First-principles data

RPBE run on manganese iron cobalt antimonide Mn3FeCo4Sb2 [I4/mmm, no. 139], reactions: hydrogen carbon monoxide, pH: 7 finished: U_L(HER) from RPBE = -0.51 V, limiting potential of CO2's reduction to CO in RPBE = -0.82 V, RPBE Gibbs free energy of hydrogen adsorption ΔG_H = 0.51 eV, free energy that frees CO from the electrode in RPBE = 0.12 eV, limiting potential of hydrogen evolution less that of CO2's reduction to CO in RPBE = 0.30 V